Hg4As5P3 (P1)
functional: r²SCAN
average distance from As to its 2 nearest neighbors: 2.364 angstrom